Bi<sub>2</sub>HgS<sub>4</sub> (bismuth mercury sulfide) in C2/m
functional: r2SCAN meta-GGA
net magnetic moment μ: 0.00 Bohr magnetons per atom

KRh<sub>2</sub>ZnAs (potassium rhodium zinc arsenide) in I4/mmm
functional: r2SCAN+rVV10
heat of formation: -0.48 eV per atom

CsCl-type TcV
functional: DFT (PBE)
net magnetic moment μ: 0.00 Bohr magnetons per atom

ordered YbHf<sub>0.5</sub>Zr<sub>0.5</sub>Sb in P-4m2
functional: r2SCAN+rVV10
mass density: 9.39 g cm⁻³
formation energy ΔE<sub>cp</sub> relative to the most competing phases: 46 meV per atom
cohesive energy per atom: 4.68 eV per atom
Fermi-level density of states: 0.74 per eV per atom

BaSrNi2O6 in P-6m2
functional: PET-MAD corrected by r2SCAN+U, by classical dynamics
remark: an upper limit
log₁₀ D<sub>tr</sub> of O (or upper bound) at 1200 K for a vacancy fraction of 2% on its sublattice (classical MD, DFT-corrected potential): -7.90 cm²/s
logarithm of the oxygen ion conductivity (or its upper limit) at 1200 K with 2% vacancies on the oxygen sublattice: -2.45 log₁₀ of S/cm

La-Pt-Cu-Sn compound LaPtCuSn<sub>2</sub> in P4/nmm
functional: r2SCAN meta-GGA
heat of formation: -0.77 eV per atom

Ba-La-Pt compound BaLaPt in Cmcm
functional: DFT (PBE)
mass density: 7.01 g cm⁻³
formation energy ΔE<sub>cp</sub> relative to the most competing phases: 69 meV per atom
cohesive energy per atom: 4.59 eV per atom
Fermi-level density of states: 1.15 per eV per atom

SiO2: α-quartz with 2 C and 1 N added, and 2 O removed, in charge state +1, structure 73b4ea
functional: r2SCAN meta-GGA
energy relative to the initial configuration: -1.34 eV